Computed values

According to r2SCAN+rVV10, the reaction O-[C3H9Si]* + GaMe3 → O-GaMe2* + [C3H9Si]Me (GaMe3 = trimethylgallium) at a full inhibitor layer of (dimethylamino)trimethylsilane (bound by SiMe3(NMe2) + H* → SiC3H9* + C2H7N; 2.8 per nm²), less one molecule per cell, on amorphous SiO2 with 4.1 OH per nm² (1.45 nm² cell) (remark: one patch of a glass that a learned potential made; the slab has a lower form) has a Bader charge on the reacting O atom in the transition state of -1.59 e, a Bader charge on the reacting Si atom in the transition state of 2.82 e, a Bader charge on the reacting Ga atom in the transition state of 1.44 e and a Bader charge on the reacting C atom in the transition state of -0.55 e.
According to rev-vdW-DF2//r2SCAN+rVV10, H2O adsorbed on a full inhibitor layer of 1-octanethiol (bound by OctSH + OH* → C8H17S* + H2O; 4.2 per nm²) on a-HfO₂ (6.7 OH/nm²) (A = 1.19 nm² per cell) (remark: r2SCAN+rVV10 missed its lab check on layers' densities and losses; one patch of a glass that a learned potential made) has a ΔE_ads for the molecularly adsorbed state (negative = stable) of -0.97 eV.
At the r2SCAN+rVV10 level, the reaction [C8H18O3P]H* + Hf(NMe2)4 → [C8H18O3P]Hf(NMe2)3* + HNMe2 (Hf(NMe2)4 = tetrakis(dimethylamido)hafnium) at a full inhibitor layer of octylphosphonic acid (bound by OctPO3H2 → PC8H18O3* + ½ H2; 5.4 per nm²) on bare W(110) (1.48 nm² cell) (remark: not checked against measurements; from a constrained structure, not a true saddle) shows an energy of the transition state with respect to the separated reactants of 8.10 eV and an activation energy from the adsorbed state of 8.70 eV.
At the transition-state theory on optB88-vdW//r2SCAN+rVV10 level, the reaction N-H* + HfCl4 → N-HfCl3* + HCl at a full inhibitor layer of pinacolborane (bound by HBpin + H* → BC6H12O2* + H2; 1.7 per nm²) on amorphous Si3N4 with 4.3 NH2 and 4.3 NH per nm² (1.16 nm² cell, gas at 10 Pa) (remark: not checked against measurements; an unconfirmed saddle; its edge-sharing tetrahedra may be unusually reactive; one patch of a glass that a learned potential made; the separated products may be too high; the slab has a lower form; with estimated vibrations) shows a common logarithm of the net per-site reaction rate in s⁻¹ at 150 °C, competition from other reactions ignored of -1.8, a common logarithm of the net per-site reaction rate in s⁻¹ at 250 °C, competition from other reactions ignored of 1.3 and a common logarithm of the net per-site reaction rate in s⁻¹ at 350 °C, competition from other reactions ignored of 2.3.
At the optB88-vdW//r2SCAN+rVV10 level, the reaction Ge-H* + Si2H6 → Ge-SiH3* + SiH4 on germanium (100) surface, 2×1 dimer reconstruction, with one hydrogen atom on each dimer atom (A = 1.28 nm² per cell) (remark: r2SCAN+rVV10 missed its lab check on barriers; other bonds change too) shows an activation energy from the adsorbed state of 1.82 eV and an energy of the transition state with respect to the separated reactants of 1.36 eV.
At the r2SCAN+rVV10 level, tricarbonyl(trimethylenemethane)ruthenium adsorbed on a full inhibitor layer of phenylphosphonic acid (bound by PhPO3H2 → PC6H6O3* + ½ H2; 1.9 per nm²) on bare Ru(0001) surface (A = 1.57 nm² per cell) shows a shortest O–H distance between the molecule and an inhibitor (O in the molecule, H in the inhibitor) of 2.49 Å and a Bader charge of the adsorbate of -0.02 e.
At the rev-vdW-DF2//r2SCAN+rVV10 level, the reaction Si(OH)(OtBu)3 → Si(OtBu)3* + OH* (Si(OH)(OtBu)3 = tris(tert-butoxy)(hydroxy)silane) on bare Cu(111) surface (A = 1.48 nm² per cell) (remark: r2SCAN+rVV10 missed its lab check on barriers) shows an activation energy from the adsorbed state of 1.62 eV and an energy of the transition state with respect to the separated reactants of 0.68 eV.
At the transition-state theory on optB88-vdW//r2SCAN+rVV10 level, the reaction Mo(CO)6 → Mo(CO)5* + CO* at a full inhibitor layer of benzenethiol (bound by PhSH → C6H5S* + ½ H2; 2.8 per nm²), less one molecule per cell, on clean TiN(100) (cell footprint 1.78 nm², gas pressure set to 10 Pa) (remark: not checked against measurements; its electronic state is in doubt; the inhibitors move aside, over an unknown barrier; the product can fall back, so it assumes a further step that takes 1 s; with estimated vibrations) shows a common logarithm of the net per-site reaction rate in s⁻¹ at 150 °C, competition from other reactions ignored of -4.4, a common logarithm of the net per-site reaction rate in s⁻¹ at 250 °C, competition from other reactions ignored of -6.6 and a common logarithm of the net per-site reaction rate in s⁻¹ at 350 °C, competition from other reactions ignored of -8.0.
At the optB88-vdW//r2SCAN+rVV10 level, MoF6 adsorbed on a full inhibitor layer of bis(dimethylamino)dimethylsilane (bound by SiMe2(NMe2)2 → SiC6H17N2* + ½ H2; 2.0 per nm²) on bare Mo(110) (1.54 nm² cell) (remark: not checked against measurements; the adsorbed precursor is ionized, so this holds only at about one per cell) shows a ΔE_ads for the molecularly adsorbed state (negative = stable) of -2.44 eV.
At the r2SCAN+rVV10 level, the reaction Ru(EtCp)2 → C14H17Ru* + H* (by C-H scission; Ru(EtCp)2 = bis(ethylcyclopentadienyl)ruthenium) at a full inhibitor layer of aniline (bound by aniline + OH* → C6H6N* + H2O; 2.7 per nm²) on amorphous MoO3 with 4.1 OH per nm² (a model of molybdenum's native oxide) (1.46 nm² cell) (remark: not checked against measurements; from a constrained structure, not a true saddle; one patch of a glass that a learned potential made) shows an energy of the transition state with respect to the separated reactants of 0.31 eV, an activation energy from the adsorbed state of 1.24 eV and an ETS(inhibited) − ETS(uninhibited), each at its best site of 0.25 eV.
At the rev-vdW-DF2//r2SCAN+rVV10 level, the reaction [C6H5FN]* + MoCl5 → Cl* + [C6H5FN]MoCl4 at a full inhibitor layer of FC6H4NH2 (bound by FC6H4NH2 + OH* → C6H5NF* + H2O; 3.6 per nm²), less one molecule per cell, on a-Al₂O₃ (7.2 OH/nm²) (A = 1.11 nm² per cell) (remark: not checked against measurements; from a constrained structure, not a true saddle; one patch of a glass that a learned potential made; the products lie above the transition state; the slab has a lower form) shows an energy of the transition state with respect to the separated reactants of 0.14 eV.